Task: estimate the r²SCAN+rVV10 result for an O atom (bonded to 2 O) of intact adsorbed O3 on bare Si0.5Ge0.5(100), with buckled dimers (p(2×2)) (coverage 0.82 per nm²) (remark: one random arrangement of the alloy; at best metastable, as a reacted form is lower).
Answer: shortest bond length O-O 1.40 Å, longest bond length O-O 1.53 Å and height above the adsorbate-free surface's top heavy atom 1.6 Å